DFT results

glassy InGaZnO4, In atom (bonded to 6 O; 3.53 Å from the defect) at an O vacancy holding one H (charge -1; as H on metal; the missing O was bonded to 1 In, 1 Ga and 1 Zn; nearest metals In at 1.8 Å, Zn at 1.9 Å, Ga at 2.1 Å, In at 2.7 Å and In at 3.5 Å) by HSE06 on r2SCAN geometries (remark: such values missed their lab check, which had only other elements; a learned potential made the glass; it may ionize in a larger cell; metals trap two of the electrons, and in HSE06 such forms are almost never as stable as charge +1) -> quadrupole coupling C_Q of ¹¹⁵In 118 MHz
In-Ga-Zn oxide (amorphous, 3:2:1 metal atomic ratio), In atom (bonded to 4 O; to 5 O without the defect; 3.11 Å from the defect) at an O vacancy holding one H (charge +1; as H on metal; the missing O was bonded to 2 In, 1 Ga and 1 Zn; nearest metals Ga at 1.9 Å, Zn at 2.5 Å, In at 2.7 Å, In at 3.1 Å and In at 3.6 Å) by LAK on r2SCAN geometries (remark: such values missed their lab check, which had only other elements; a learned potential made the glass; the sign means little, as η is near 1) -> quadrupole coupling C_Q of ¹¹⁵In 195 MHz